First-principles data

## Na–Rh pair (neutral atoms, isolated), lowest electronic state found, head-on collision, by centre-of-mass energy
scalar-relativistic ωB97M-V results
remark: not checked against measurements
distance of closest approach r0 at E = 1000 eV: 0.4948 Å
distance of closest approach r0 at E = 3000 eV: 0.3266 Å